An In atom (with a share of the trapped electrons; neighbours O at 2.13, 2.27, 2.28, 2.34 and 2.43 Å; nearest metal In at 2.88 Å; 1.66 Å from the defect) at an O vacancy (charge 0; the missing O was bonded to 3 In; nearest metals In at 1.3 Å, In at 1.7 Å, In at 3.4 Å, Zn at 3.5 Å and In at 3.5 Å) in non-crystalline In-Zn oxide of metal composition In:Zn = 2:1 was studied in r2SCAN ΔSCF (remark: not checked against measurements; a learned potential made the glass; the structure isn't a minimum in HSE06; it may ionize in a larger cell; includes a lasting rearrangement of the glass), where its ΔBE(In 3d) relative to the In mean in the defect-free film equals -0.56 eV.
The nearest metal to an H on metal at an O vacancy holding two H (charge 0) in amorphous indium gallium zinc oxide with an atomic ratio of In:Ga:Zn = 2:1:1 was studied in LAK ΔSCF on r2SCAN geometries (remark: not checked against measurements; a learned potential made the glass; some sites include a lasting rearrangement of the glass), where its In 3d binding energy minus its mean value in the defect-free film (averaged over 8 In sites) equals 0.21 eV and its In 3d CLS (min. of 8 In sites, site BE minus average In BE in the defect-free film) equals -0.14 eV.
Within r2SCAN ΔSCF on HSE06 geometries, an In atom (bonded to 4 O at 2.11 to 2.21 Å; 2.6 Å from the defect's centre; 0.4 Å into the amorphous Al2O3 from the interface) at an O vacancy with added 2 F (charge 0; 2.3 Å into the amorphous Al2O3 from the interface) in a stack of amorphous Al2O3 on amorphous InGaZnO4 (remark: atoms' shifts narrowly missed their lab check; one small model of the interface; the band offset between the layers probably has the wrong sign) is found to have a core-level shift (CLS) of In 3d from its mean binding energy inside the pristine (defect-free) amorphous InGaZnO4 of 0.67 eV.
Within HSE06 ΔSCF on r2SCAN geometries, an In atom (neighbours O at 2.07, 2.09, 2.21, 2.22, 2.26 and 2.47 Å; nearest metal Ga at 2.95 Å; 3.39 Å from the defect) at an O vacancy (charge +2; the missing O was bonded to 1 In and 2 Ga; nearest metals Ga at 1.8 Å, Ga at 2.3 Å, In at 2.5 Å, In at 3.1 Å and In at 3.4 Å) in non-crystalline In-Ga oxide of metal composition In:Ga = 1:1 (remark: not checked against measurements; a learned potential made the glass; without the cell's charged background, about 0.2 eV higher per unit of positive charge) is found to have a ΔBE(In 3d) relative to the In mean in the defect-free film of 0.00 eV.
An In atom (bonded to 1 H at 2.11 Å and 3 As at 2.56 to 2.58 Å; bonded to the added H; 8.0 Å into the In0.5Ga0.5As from the interface) at interstitial H (charge +1; 9.0 Å into the In0.5Ga0.5As from the interface) in a stack of Al2O3 film on the As-terminated In0.5Ga0.5As(001) substrate was studied in r2SCAN ΔSCF on HSE06 geometries (remark: atoms' shifts narrowly missed their lab check; one small model of the interface; the alloy is an ordered stand-in), where its In 3d binding energy shift with respect to the same atom without the defect equals 0.74 eV.
An In atom (bonded to 4 O at 2.06 to 2.17 Å; 2.6 Å from the defect's centre; 3.0 Å into the amorphous In2O3 from the interface) at an O vacancy with 2 N in place of 2 O beside it (charge +2; 0.6 Å into the amorphous In2O3 from the interface) in a stack of amorphous HfO2 on amorphous In2O3 was studied in HSE06 ΔSCF (remark: atoms' shifts narrowly missed their lab check; one small model of the interface; includes a wider rearrangement of the stack), where its In 3d binding energy shift with respect to the same atom without the defect equals 0.79 eV.
An In atom (with a share of the trapped electrons; neighbours O at 2.08, 2.18, 2.21 and 2.23 Å; nearest metal In at 2.99 Å; 1.88 Å from the defect) at an O vacancy with one H 4.0 Å away (charge -1; as H on metal; the missing O was bonded to 4 In; the metals nearest to the vacant site are In at 1.7 Å, In at 1.9 Å, In at 2.0 Å, Zn at 3.7 Å and Ga at 3.8 Å) in amorphous indium gallium zinc oxide with an atomic ratio of In:Ga:Zn = 4:1:1 was studied in r2SCAN ΔSCF (remark: not checked against measurements; a learned potential made the glass; metals trap two of the electrons, and in HSE06 such forms are almost never as stable as charge +1; without the cell's charged background, about 0.2 eV higher per unit of positive charge), where its ΔBE(In 3d) relative to the In mean in the defect-free film equals 0.10 eV.
Within LAK ΔSCF on r2SCAN geometries, an In atom (with a share of the trapped electrons; neighbours O at 2.23, 2.25, 2.28, 2.28 and 2.39 Å; nearest metal Ga at 2.65 Å; 2.62 Å from the defect) at interstitial H (charge -1; as a hydroxyl; nearest metals Ga at 2.4 Å, In at 2.5 Å, In at 2.6 Å, Ga at 2.9 Å and In at 3.1 Å) in amorphous indium gallium zinc oxide with an atomic ratio of In:Ga:Zn = 3:1:1 (remark: not checked against measurements; a learned potential made the glass; it may ionize in a larger cell; metals trap two of the electrons, and in HSE06 such forms are almost never as stable as charge +1; includes a lasting rearrangement of the glass; without the cell's charged background, about 0.2 eV higher per unit of positive charge) is found to have a ΔBE(In 3d) relative to the In mean in the defect-free film of -0.42 eV.
An In atom (bonded to 5 O at 2.03 to 2.15 Å; 2.8 Å from the defect's centre; 4.7 Å into the amorphous InGaZnO4 from the interface) at interstitial H (charge +1; 5.8 Å into the amorphous InGaZnO4 from the interface) in a stack of a-HfO2 on a-InGaZnO4 was studied in r2SCAN ΔSCF on HSE06 geometries (remark: atoms' shifts narrowly missed their lab check; one small model of the interface), where its core-level shift (CLS) of In 3d from its mean binding energy inside the pristine (defect-free) amorphous InGaZnO4 equals 0.55 eV.
Within r2SCAN ΔSCF, an In atom (with a share of the trapped electrons; neighbours O at 2.15, 2.28, 2.38 and 2.41 Å; nearest metal In at 3.02 Å; 3.02 Å from the defect) at interstitial H (charge -1; as a hydroxyl; nearest metals In at 2.8 Å, In at 2.8 Å, In at 3.0 Å, In at 3.0 Å and In at 3.2 Å) in non-crystalline In-Ga oxide of metal composition In:Ga = 2:1 (remark: not checked against measurements; a learned potential made the glass; metals trap two of the electrons, and in HSE06 such forms are almost never as stable as charge +1; includes a lasting rearrangement of the glass; without the cell's charged background, about 0.2 eV higher per unit of positive charge) is found to have a ΔBE(In 3d) relative to the In mean in the defect-free film of -0.38 eV.
An In atom (neighbours O at 2.02, 2.05, 2.06 and 2.10 Å; nearest metal In at 3.20 Å; 2.22 Å from the defect) at an O vacancy (charge +2; the missing O was bonded to 3 In; nearest metals In at 2.2 Å, In at 2.4 Å, In at 2.6 Å, In at 3.0 Å and In at 3.4 Å) in amorphous form of In2O3 was studied in r2SCAN ΔSCF (remark: not checked against measurements; a learned potential made the glass; without the cell's charged background, about 0.2 eV higher per unit of positive charge), where its ΔBE(In 3d) relative to the In mean in the defect-free film equals 0.59 eV.
Within HSE06 ΔSCF on r2SCAN geometries, an In atom (neighbours O at 2.11, 2.13, 2.17, 2.17, 2.21 and 2.24 Å; nearest metal Ga at 2.92 Å) in amorphous indium gallium zinc oxide with an atomic ratio of In:Ga:Zn = 2:1:3 (defect-free, quenched sample 3) (remark: not checked against measurements; a learned potential made the glass) is found to have a ΔBE(In 3d) relative to the In mean in the defect-free film of -0.09 eV.
Within LAK ΔSCF on r2SCAN geometries, an In atom (with a share of the trapped electrons; neighbours O at 2.14, 2.22, 2.27, 2.30 and 2.43 Å; nearest metal Zn at 2.68 Å; 1.85 Å from the defect) at an O vacancy (charge 0; the missing O was bonded to 1 In and 2 Zn; nearest metals Zn at 1.6 Å, Zn at 1.6 Å, In at 1.8 Å, In at 3.1 Å and In at 3.6 Å) in amorphous In-Zn oxide (In:Zn = 5:1) (remark: not checked against measurements; a learned potential made the glass) is found to have a ΔBE(In 3d) relative to the In mean in the defect-free film of -0.22 eV.
Within r2SCAN ΔSCF, the In–H complex (In_{Cd}–H_{i}) in CdTe (charge 0, atom: In with 1 H at 1.78 Å and 4 Te at 2.83 to 3.57 Å, part of the defect) (remark: such values missed their lab check, which had only other elements) is found to have an In 3d core-level binding energy shift relative to substitutional In on the Cd site in charge state +1 of -0.81 eV, an In 3d initial-state CLS vs. In_Cd (q = +1) of -0.83 eV and an In 3d XPS shift due to final-state effects (referenced to indium substituting for cadmium in the +1 charge state) of 0.02 eV.
Within LAK ΔSCF on r2SCAN geometries, an In atom (with a share of the trapped electrons; neighbours O at 2.03, 2.15, 2.21, 2.34 and 2.48 Å; nearest metal In at 2.91 Å; 2.78 Å from the defect) at interstitial H (charge -1; as a hydroxyl; nearest metals In at 2.4 Å, In at 2.6 Å, In at 2.8 Å, In at 2.8 Å and In at 3.5 Å) in amorphous In-Ga oxide (In:Ga = 3:1) (remark: not checked against measurements; a learned potential made the glass; it may ionize in a larger cell; metals trap two of the electrons, and in HSE06 such forms are almost never as stable as charge +1; includes a lasting rearrangement of the glass; without the cell's charged background, about 0.2 eV higher per unit of positive charge) is found to have a ΔBE(In 3d) relative to the In mean in the defect-free film of -0.28 eV.
Within LAK ΔSCF on r2SCAN geometries, a metal with a share of the trapped electrons at interstitial H (charge -1; with two electrons trapped on metals) in amorphous indium gallium zinc oxide with an atomic ratio of In:Ga:Zn = 5:1:3 (remark: not checked against measurements; a learned potential made the glass; without the cell's charged background, about 0.2 eV higher per unit of positive charge; most sites may ionize in a larger cell; some sites aren't minima in HSE06; most sites include a lasting rearrangement of the glass; most sites are probably less stable than at charge +1) is found to have an In 3d binding energy minus its mean value in the defect-free film (averaged over 32 In sites) of -0.47 eV, an In 3d CLS (min. of 32 In sites, site BE minus average In BE in the defect-free film) of -0.98 eV, a highest indium 3d binding-energy shift among the 32 sites occupied by indium, with that element's mean in the defect-free film taken as zero of 0.07 eV, a mean In 3d core-level binding-energy shift over the 8 sites bonded to 3 O (relative to the In mean in the defect-free film) of -0.40 eV, a mean In 3d core-level binding-energy shift over the 17 sites bonded to 4 O (relative to the In mean in the defect-free film) of -0.53 eV and a mean In 3d core-level binding-energy shift over the 7 sites bonded to 5 O (relative to the In mean in the defect-free film) of -0.41 eV.
The metal atom (of those within 4 Å) whose 1s level changes most at interstitial H (charge +1) in amorphous indium gallium zinc oxide with an atomic ratio of In:Ga:Zn = 2:3:1 was studied in r2SCAN ΔSCF (remark: not checked against measurements; a learned potential made the glass; without the cell's charged background, about 0.2 eV higher per unit of positive charge; some sites aren't minima in HSE06; some sites include a lasting rearrangement of the glass), where its In 3d binding energy minus its mean value in the defect-free film (averaged over 12 In sites) equals 0.15 eV, its In 3d CLS (min. of 12 In sites, site BE minus average In BE in the defect-free film) equals -0.21 eV, its highest indium 3d binding-energy shift among the 12 sites occupied by indium, with that element's mean in the defect-free film taken as zero equals 0.65 eV, its mean In 3d core-level binding-energy shift over the 3 sites bonded to 5 O (relative to the In mean in the defect-free film) equals 0.33 eV and its mean In 3d core-level binding-energy shift over the 8 sites bonded to 6 O (relative to the In mean in the defect-free film) equals 0.10 eV.
Within HSE06 ΔSCF on r2SCAN geometries, an In atom (with a share of the trapped electrons; neighbours O at 2.12, 2.12 and 2.14 Å; nearest metal Ga at 2.69 Å; 2.64 Å from the defect) at interstitial H (charge -1; as a hydroxyl; nearest metals In at 2.6 Å, In at 2.6 Å, In at 2.8 Å, In at 2.9 Å and Zn at 2.9 Å) in amorphous indium gallium zinc oxide with an atomic ratio of In:Ga:Zn = 10:1:1 (remark: not checked against measurements; a learned potential made the glass; metals trap two of the electrons, and in HSE06 such forms are almost never as stable as charge +1; includes a lasting rearrangement of the glass; without the cell's charged background, about 0.2 eV higher per unit of positive charge) is found to have a ΔBE(In 3d) relative to the In mean in the defect-free film of -0.28 eV.
Within r2SCAN ΔSCF, the metal atom (of those within 4 Å) whose 1s level changes most at an O vacancy (charge +2) in amorphous InGaZnO4 of low density (5.24 g/cm³) (remark: not checked against measurements; a learned potential made the glass; without the cell's charged background, about 0.2 eV higher per unit of positive charge; some sites aren't minima in HSE06; some sites include a lasting rearrangement of the glass) is found to have an In 3d binding energy minus its mean value in the defect-free film (averaged over 6 In sites) of 0.61 eV, an In 3d CLS (min. of 6 In sites, site BE minus average In BE in the defect-free film) of 0.34 eV and a highest indium 3d binding-energy shift among the 6 sites occupied by indium, with that element's mean in the defect-free film taken as zero of 1.18 eV.
Within HSE06 ΔSCF, an In atom (bonded to 5 O at 2.06 to 2.32 Å and 1 N at 2.30 Å; bonded to the added N; 2.0 Å into the amorphous InGa3Zn2O8 from the interface) at an O vacancy with added N (charge +3; spin moment 2 μB; 0.1 Å into the amorphous HfO2 from the interface) in a stack of amorphous HfO2 on amorphous InGa3Zn2O8 (remark: atoms' shifts narrowly missed their lab check; one small model of the interface; the mean of any spin-split line; includes a wider rearrangement of the stack; atoms move off their sites) is found to have a core-level shift (CLS) of In 3d from its mean binding energy inside the pristine (defect-free) amorphous InGa3Zn2O8 of 0.61 eV.
An In atom (neighbours O at 2.09, 2.11, 2.25 and 2.26 Å; H at 1.82 Å; nearest metal Zn at 2.86 Å; 1.82 Å from the defect) at an O vacancy with one H 2.4 Å away (charge -1; as H on metal; the missing O was bonded to 1 In and 2 Zn; the metals nearest to the vacant site are Zn at 1.5 Å, Zn at 1.6 Å, In at 2.4 Å, Zn at 2.8 Å and Zn at 2.9 Å) in amorphous indium gallium zinc oxide with an atomic ratio of In:Ga:Zn = 5:1:6 was studied in HSE06 ΔSCF on r2SCAN geometries (remark: not checked against measurements; a learned potential made the glass; it may ionize in a larger cell; metals trap two of the electrons, and in HSE06 such forms are almost never as stable as charge +1; without the cell's charged background, about 0.2 eV higher per unit of positive charge), where its ΔBE(In 3d) relative to the In mean in the defect-free film equals 0.08 eV.
Within HSE06 ΔSCF on r2SCAN geometries, an In atom (with a share of the trapped electrons; neighbours O at 2.06, 2.13 and 2.15 Å; nearest metal In at 2.84 Å; 3.14 Å from the defect) at interstitial H (charge -1; as a hydroxyl; nearest metals Zn at 2.5 Å, Zn at 2.6 Å, In at 2.7 Å, In at 2.8 Å and In at 3.1 Å) in amorphous In-Ga-Zn oxide (In:Ga:Zn = 1:3:6) (remark: not checked against measurements; a learned potential made the glass; metals trap two of the electrons, and in HSE06 such forms are almost never as stable as charge +1; without the cell's charged background, about 0.2 eV higher per unit of positive charge) is found to have a ΔBE(In 3d) relative to the In mean in the defect-free film of -0.14 eV.
An In atom (bonded to 1 N at 2.10 Å and 4 O at 2.14 to 2.18 Å; bonded to the added N; 0.1 Å into the amorphous InGaZnO4 from the interface) at an O vacancy with added N (charge 0; spin moment 1 μB; 1.8 Å into the amorphous SiO2 from the interface) in a stack of amorphous InGaZnO4 capped with amorphous SiO2 (model no. 2) was studied in HSE06 ΔSCF (remark: atoms' shifts narrowly missed their lab check; one small model of the interface; the mean of any spin-split line), where its core-level shift (CLS) of In 3d from its mean binding energy inside the pristine (defect-free) amorphous InGaZnO4 equals -0.01 eV.
The In–vacancy complex (In_{Zn}–v_{Zn}) in ZnSe (charge -1, atom: In with 4 Se at 2.53 to 2.62 Å, part of the defect) was studied in PBEsol ΔSCF on r2SCAN geometries (remark: such values missed their lab check, which had only other elements), where its In 3d core-level binding energy shift relative to substitutional In on the Zn site in charge state +1 equals -0.73 eV.
An In atom (with a share of the trapped electrons; neighbours O at 2.06, 2.09 and 2.31 Å; nearest metal Zn at 2.56 Å; 3.11 Å from the defect) at interstitial H (charge -1; as a hydroxyl; nearest metals Zn at 2.5 Å, Zn at 2.7 Å, In at 2.8 Å, Zn at 2.8 Å and In at 3.1 Å) in amorphous In-Zn oxide (In:Zn = 1:2) was studied in HSE06 ΔSCF on r2SCAN geometries (remark: not checked against measurements; a learned potential made the glass; it may ionize in a larger cell; metals trap two of the electrons, and in HSE06 such forms are almost never as stable as charge +1; includes a lasting rearrangement of the glass; without the cell's charged background, about 0.2 eV higher per unit of positive charge), where its ΔBE(In 3d) relative to the In mean in the defect-free film equals -1.00 eV.
Within HSE06 ΔSCF on r2SCAN geometries, the In–In complex (In_{Hf}–In_{Hf}) in monoclinic HfO2 (charge 0, atom: In with 7 O at 2.09 to 2.42 Å, part of the defect) (remark: such values missed their lab check, which had only other elements) is found to have an In 3d core-level binding energy shift relative to substitutional In on the Hf site in charge state -1 of 0.62 eV.
An In atom (neighbours O at 2.05, 2.11, 2.12, 2.16 and 2.19 Å; nearest metal Zn at 2.91 Å) in amorphous indium gallium zinc oxide with an atomic ratio of In:Ga:Zn = 1:4:1 (defect-free, quenched sample 8) was studied in HSE06 ΔSCF on r2SCAN geometries (remark: not checked against measurements; a learned potential made the glass), where its ΔBE(In 3d) relative to the In mean in the defect-free film equals -0.37 eV.
An In atom (with a share of the trapped electrons; neighbours O at 2.06, 2.09 and 2.13 Å; nearest metal Zn at 2.76 Å; 1.78 Å from the defect) at an O vacancy (charge 0; the missing O was bonded to 1 In and 2 Zn; nearest metals Zn at 1.6 Å, Zn at 1.7 Å, In at 1.8 Å, Zn at 2.8 Å and In at 3.0 Å) in amorphous In-Ga-Zn oxide (In:Ga:Zn = 1:1:4) was studied in HSE06 ΔSCF on r2SCAN geometries (remark: not checked against measurements; a learned potential made the glass), where its ΔBE(In 3d) relative to the In mean in the defect-free film equals -0.54 eV.
Within HSE06 ΔSCF on r2SCAN geometries, an In atom (with a share of the trapped electrons; neighbours O at 2.12, 2.15 and 2.20 Å; nearest metal Zn at 2.73 Å; 4.56 Å from the defect) at interstitial H (charge -1; as a hydroxyl; nearest metals Zn at 2.4 Å, Zn at 2.6 Å, Zn at 2.7 Å, Zn at 2.9 Å and Zn at 3.0 Å) in non-crystalline In-Zn oxide of metal composition In:Zn = 1:5 (remark: not checked against measurements; a learned potential made the glass; it may ionize in a larger cell; metals trap two of the electrons, and in HSE06 such forms are almost never as stable as charge +1; without the cell's charged background, about 0.2 eV higher per unit of positive charge) is found to have a ΔBE(In 3d) relative to the In mean in the defect-free film of -1.11 eV.
The nearest metal to an H on metal at an O vacancy holding two H (charge +2) in non-crystalline In-Zn oxide of metal composition In:Zn = 1:1 was studied in r2SCAN ΔSCF (remark: not checked against measurements; a learned potential made the glass; without the cell's charged background, about 0.2 eV higher per unit of positive charge; some sites include a lasting rearrangement of the glass), where its In 3d binding energy minus its mean value in the defect-free film (averaged over 4 In sites) equals 0.23 eV, its In 3d CLS (min. of 4 In sites, site BE minus average In BE in the defect-free film) equals 0.00 eV and its highest indium 3d binding-energy shift among the 4 sites occupied by indium, with that element's mean in the defect-free film taken as zero equals 0.48 eV.
Within PBEsol ΔSCF on HSE06 geometries, an In atom (bonded to 5 O at 2.03 to 2.25 Å; 3.2 Å from the defect's centre; 5.1 Å into the amorphous In3GaZn2O8 from the interface) at an O vacancy with added 2 H (charge +4; 2.3 Å into the amorphous In3GaZn2O8 from the interface) in a stack of a-Al2O3 on a-In3GaZn2O8 (remark: atoms' shifts narrowly missed their lab check; one small model of the interface; includes a wider rearrangement of the stack; an unsure alignment; the passivant doesn't stay bonded at the defect; the defect has rebonded away from its first site) is found to have a core-level shift (CLS) of In 3d from its mean binding energy inside the pristine (defect-free) amorphous In3GaZn2O8 of 0.95 eV, a ΔE_init(In 3d) relative to the mean binding energy inside defect-free a-In3GaZn2O8 of 0.94 eV and a final-state contribution to the In 3d core-level shift relative to the mean line inside defect-free amorphous In3GaZn2O8 of 0.01 eV.
An In atom (neighbours O at 2.05, 2.13, 2.22, 2.23, 2.28 and 2.44 Å; nearest metal In at 3.20 Å; 2.62 Å from the defect) at interstitial H (charge +1; as a hydroxyl; nearest metals Zn at 2.4 Å, In at 2.5 Å, Zn at 2.5 Å, In at 2.6 Å and Zn at 3.0 Å) in non-crystalline In-Zn oxide of metal composition In:Zn = 1:3 was studied in LAK ΔSCF on r2SCAN geometries (remark: not checked against measurements; a learned potential made the glass; without the cell's charged background, about 0.2 eV higher per unit of positive charge), where its ΔBE(In 3d) relative to the In mean in the defect-free film equals 0.39 eV.